Calculated properties

At the DFT (PBEsol) level, AuCl4Li3 (space group R3m) shows a volume of 21.2 Å³/atom.
At the PET-OMAD-S (machine-learned potential) level, Ba2Si6Sr (space group R-3) shows a transverse speed of sound in a polycrystal of 2.822 km/s and an elastic Debye temperature of 323.1 K.